Simulation summary

## hcp cobalt in No. 194, substitutional Fe impurity
RPBE results
remark: this method missed its lab check
hydrostatic strain-induced shift in formation energy at ΔV/V = -1.5%: 20 meV
hydrostatic strain-induced shift in formation energy at ΔV/V = +1.5%: -20 meV
formation energy relative to the unstrained crystal at -2% biaxial strain in the (001) plane: 6 meV
formation energy relative to the unstrained crystal at +2% biaxial strain in the (001) plane: -9 meV
ΔEf at -1% strain under uniaxial stress along [100]: 0 meV
ΔEf at +1% strain under uniaxial stress along [100]: -2 meV

## NiSi2 in Fm-3m, Sb on Ni's site
DFT-PBEsol results
remark: not checked against measurements
hydrostatic strain-induced shift in formation energy at ΔV/V = -1.5%: 406 meV
hydrostatic strain-induced shift in formation energy at ΔV/V = +1.5%: -393 meV
formation energy relative to the unstrained crystal at -2% biaxial strain in the (001) plane: 483 meV
formation energy relative to the unstrained crystal at +2% biaxial strain in the (001) plane: -154 meV
ΔEf at -1% strain under uniaxial stress along [100]: 61 meV
ΔEf at +1% strain under uniaxial stress along [100]: -28 meV

## Au in Fm-3m, Si on Au's site
DFT-PBEsol results
remark: this method missed its lab check
hydrostatic strain-induced shift in formation energy at ΔV/V = -1.5%: -28 meV
hydrostatic strain-induced shift in formation energy at ΔV/V = +1.5%: 24 meV
formation energy relative to the unstrained crystal at -2% biaxial strain in the (111) plane: -95 meV
formation energy relative to the unstrained crystal at +2% biaxial strain in the (111) plane: -45 meV
ΔEf at -1% strain under uniaxial stress along [100]: -8 meV
ΔEf at +1% strain under uniaxial stress along [100]: -6 meV

## sapphire (alumina), As-on-O substitution, lowest-energy configuration for each charge state
DFT-HSE06 results
remark: not checked against measurements
change in defect formation energy at -1.5% volumetric strain under hydrostatic deformation, charge state -1, Fermi level at the VBM: 551 meV
change in defect formation energy at +1.5% volumetric strain under hydrostatic deformation, charge state -1, Fermi level at the VBM: -544 meV
strain-induced shift in formation energy under -2% in-plane biaxial strain on (001), q = -1, EF = E_VBM: 1142 meV
strain-induced shift in formation energy under +2% in-plane biaxial strain on (001), q = -1, EF = E_VBM: -1354 meV
E_form(ε = -1%) − E_form(ε = 0), uniaxial σ ∥ [100], q = -1, EF = EV, lowest-energy orientation: 182 meV
E_form(ε = +1%) − E_form(ε = 0), uniaxial σ ∥ [100], q = -1, EF = EV, lowest-energy orientation: -250 meV